formula & system & theory & remark & energy above the bulk hexagonal wurtzite phase (P63mc) plus free H$_2$O at 0 K [meV per cation] & parent bulk energy referenced to wurtzite (P63mc) [meV per cation] \\
\hline
a free-standing (110) film of 10 cation layers cut from rock salt (Fm-3m) AlN & 2×2 cell, with 5 H2O taken up on each face per 46 Å² cell & LDA on r2SCAN+rVV10 geometries & not checked against measurements & -230.6 & 188.1 \\